First-principles data

Crystal  Space group  System  Functional  Remark  Result
SrCuCrS₃  P2₁/m  neutral copper self-interstitial, 24-atom supercell  r2SCAN+rVV10  doubtful: the moment doesn't fit the electron count, so bands are partly filled on this k-mesh  cell spin magnetic moment 12.78 μB; largest single-site spin moment (m_max) 3.179 μB
LaPdZnGe₂  I4̄m2  -  r2SCAN+SOC  -  formation enthalpy -0.77 eV/atom
TiNbMo  P3m1  tantalum replacing molybdenum, 1 in every 9 substituted  r2SCAN+rVV10  -  substitution energy 0.29 eV
Hf₃Co₂Cu₂Au  Ama2  -  DFT (r2SCAN)  -  volume per atom 15.7 Å³ per atom
Ru3Rh2Co7  P3m1  Pt substituting for Rh (site 2 of 2), 25% Pt  MGGAC  -  near-Fermi-level density of states (DOS, window half-width ≈ 0.4 eV) 0.939 states/eV per atom; spin polarisation near the Fermi level -28.43 %; largest single-site spin moment (m_max) 2.048 μB
Ca₂Rh₄Sn₃Sb  C222  bismuth replacing tin (4-fold site), 1 in every 9 substituted  optB88-vdW  -  near-Fermi-level density of states (DOS, window half-width ≈ 0.4 eV) 0.551 states/eV per atom
Ta₂NbAsP₂  Amm2  (010) slab, slab thickness = 14.9 Å  MACE-MPA-0 (machine-learned potential)  -  surface formation energy 2.16 J m-2
Ir₈Co  I4/mmm  neutral iridium monovacancy (next to 2 Co and 10 Ir), iridium-rich, 27 atoms/cell  DFT-PBEsol  -  defect formation energy 2.46 eV